First-principles data

crystal	symmetry	case	method	remark	surface energy σ [J/m^2]	lab value
CdPbTe₂	R3̄m	(112̄0) face, film thickness 11.2 Å	DFT-PBEsol	-	0.40	-
O₂Zr	P4₂/nmc	(100) face, film thickness 5.4 Å	DFT-PBE	-	1.57	O2Zr (tetragonal, P42/nmc): mean surface energy 0.9 J/m² (powder, nanostructure, surface enthalpy, nanocrystalline, area from XRD crystallite size, oxide melt solution calorimetry)
Al₂Co₃Cu₃	R3̄m	(101̄0) face, film thickness 4.7 Å	EAM (force field)	-	1.63	-
BiSb₃SeTe₅	Cm	(010) face, film thickness 4.3 Å	DFT-PBE	-	0.14	-
C₂NbSi	P6₃mc	(101̄0) face, film thickness 5.5 Å	DFT-PBE	doubtful: it includes the strain energy of another functional's geometry	1.68	-
CrCuFeNi	P4mm	(110) face, film thickness 3.4 Å	PET-OMat-S (machine-learned potential)	-	2.21	-
C₂TiW	R3̄m	(101̄0) face, film thickness 4.4 Å	DFT-PBE	-	3.38	-
matlockite-type BaClF	P4/nmm	(100) face, film thickness 6.6 Å	DFT-PBE	-	0.42	-